[r2SCAN meta-GGA] LiAgGe2Cl6 (space group R3): energy of formation = -1.06 eV/atom
[r2SCAN+rVV10] Ag2BaSnTe4 (space group I-42m): energy of formation = -0.62 eV/atom
[r2SCAN+rVV10] ordered InSe0.75S0.25 (space group R3m, #160): energy of formation = -0.66 eV/atom
[r2SCAN meta-GGA] LiAlCl4 (space group I-4): energy of formation = -1.91 eV/atom
[HSE06 hybrid DFT] LiAl(CN2)2 (space group C2/m, #12): energy of formation = -0.51 eV/atom
[r2SCAN meta-GGA] Th-Bi compound ThBi (space group Cmcm, #63): energy of formation = -0.67 eV/atom
[r2SCAN meta-GGA] Y-Ni-Bi compound YNi2Bi2 (space group P-3m1, #164): energy of formation = -0.25 eV/atom
[r2SCAN meta-GGA] cesium rhodium hydride (Cs2RhH5) (space group P4/mmm, #123): energy of formation = -0.28 eV/atom
[r2SCAN+rVV10] lanthanum mercury iodide (LaHgI5) (space group Pm, #6): energy of formation = -1.11 eV/atom
[HSE06+D3] zirconium chloride (ZrCl2) (space group P6_3/mmc, #194): energy of formation = -1.94 eV/atom; vs experiment: ZrCl2 (phase not stated): formation enthalpy -502 kJ/mol (298.15 K)
[rev-vdW-DF2] K-Cd-Tl compound KCdTl (space group P4/nmm, #129): energy of formation = -0.08 eV/atom
[r2SCAN meta-GGA] Zr3Nb2Ge3B (space group P-1, #2): energy of formation = -0.78 eV/atom